Computed values

[WC] monoclinic Ta2ScLuO8 (P2): calculated E_g^dir = 4.041 eV
[vdW-DF-cx] TlGaBi2 (P-4m2), on the lattice of InGaBi2 (remark: doubtful): N(E) within ~0.2 eV of E_F = 0.452 states/eV per atom, average band velocity magnitude at E_F = 7.042 10⁵ m/s
[MACE-MPA-0 (machine-learned potential)] hexagonal Ta5N6 (P63/mcm), +1.5% biaxial strain in the (10-10) plane: strain energy = 8.663 meV/atom, mean biaxial stress (tension positive) = 8.178 GPa
[DFT-LDA] monoclinic In3BN4 (Cm) (remark: doubtful: the gap is so narrow that the bands may be crossed or inverted): calculated VBM–CBM gap = 0.13 eV
[PBE0@PBE] ZnTe, +1.5% uniaxial strain along [110]: calculated VBM–CBM gap = 2.58 eV; vs measured: unstrained ZnTe (cubic, F-43m): band gap 2.25 eV (300 K)
[MACE-MPA-0 (machine-learned potential)] Sr2HfNbO6 (P4/mmm): lowest optical phonon frequency at Γ (imaginary shown as negative) = -121.0 cm^-1
[DFT-LDA] tetragonal Re3Mo (I4/mmm) (remark: doubtful: it includes the strain energy of another functional's geometry): E − E(Pmm2) = 1.94 meV/atom
[PET-OMat-S (machine-learned potential)] Pb4CdSe5 (I4/mmm) (remark: without LO-TO splitting): highest Γ-point phonon frequency = 162 cm^-1
[r2SCAN meta-GGA] trigonal GdLuO3 (P3m1): electron band mass = 2.24 m₀
[PET-OMat-S (machine-learned potential)] rhombohedral Cd2PCl (R3m): Hill-averaged shear modulus G_H = 9.92 GPa, Young's modulus (Voigt–Reuss–Hill average) = 26.19 GPa, stiffness matrix element C11 = 65.91 GPa, stiffness matrix element C12 = 36.17 GPa, stiffness matrix element C13 = 8.78 GPa, stiffness matrix element C33 = 22.77 GPa
[HSE06@PBE] monoclinic Ge5Si3 (Cm): calculated E_g^dir = 1.213 eV
[MACE-MPA-0 (machine-learned potential)] orthorhombic ZrHf3O8 (Amm2), -2% uniaxial strain along [001]: strain energy = 3.987 meV/atom, σ (uniaxial, tension positive) = -5.804 GPa
[PBE+SOC] rhombohedral MoRuN2 (R-3m), at 2 GPa: N(E) within ~0.2 eV of E_F = 0.713 states/eV per atom, average band velocity magnitude at E_F = 4.409 10⁵ m/s
[MACE-MPA-0 (machine-learned potential)] monoclinic GaAgSeTe (Cc), -1.2% biaxial strain in the (001) plane: strain energy = 1.029 meV/atom, mean biaxial stress (tension positive) = -0.493 GPa
[RPBE] Sc2Ga3AlN6 (P3m1): calculated E_g^dir = 1.943 eV
[SevenNet-l3i5 (machine-learned potential)] orthorhombic NbSi2O6 (C222): V/N = 17.3 Å³/atom
[r2SCAN meta-GGA] fluorite-type CoSi2 (Fm-3m), -3% biaxial strain in the (001) plane, other dimensions held: lowest optical phonon frequency at Γ (imaginary shown as negative) = 361.1 cm^-1
[DFT (PBEsol)] orthorhombic Mo2NbTaZr4N8 (Fmm2), +3% biaxial strain in the (001) plane: N(E) within ~0.4 eV of E_F = 0.358 states/eV per atom, strain energy = 34.82 meV/atom, mean biaxial stress (tension positive) = 16.52 GPa
[DFT (PBEsol)] Ni: N(E) within ~0.2 eV of E_F = 1.624 states/eV per atom, average band velocity magnitude at E_F = 2.903 10⁵ m/s, spin polarisation of the electronic states near the Fermi level = -78.79 %, highest spin magnetic moment among all atomic sites = 0.662 μ_B; vs measured: ordered moment 0.6 μB (fcc, for Ni, 0 K, neutron diffraction)
[DFT (PBE)] NaLaHf2Se6 (Amm2): calculated E_g^dir = 0.941 eV
[DFT (PBEsol)] cubic Mg3Pd (Pm-3m): N(E) within ~0.2 eV of E_F = 0.322 states/eV per atom, average band velocity magnitude at E_F = 9.935 10⁵ m/s, Hill-averaged shear modulus G_H = 31.36 GPa, Young's modulus (Voigt–Reuss–Hill average) = 81.44 GPa, stiffness matrix element C11 = 84.03 GPa, stiffness matrix element C12 = 58.95 GPa
[EAM (force field)] cubic Co4MoTa (F-43m): Hill-averaged shear modulus G_H = 71.12 GPa, Young's modulus (Voigt–Reuss–Hill average) = 188.7 GPa, stiffness matrix element C11 = 254.6 GPa, stiffness matrix element C12 = 145.0 GPa, stiffness matrix element C44 = 84.66 GPa, Hill-averaged Poisson ratio = 0.327
[DFT (PBE)] hexagonal LaScIn2O6 (P-6m2): bulk modulus B = 120 GPa
[SevenNet-0 (machine-learned potential)] cubic PbHfSr2O6 (Fm-3m) (remark: without LO-TO splitting): highest Γ-point phonon frequency = 788 cm^-1